Calculations on HfTeSe₄ [P2/m, #10] with HSE06+D3 yield a computed E_gap of 1.04 eV. Calculations on Li₇NbO₆ [P1, #1] with r2SCAN yield a computed E_gap of 4.31 eV.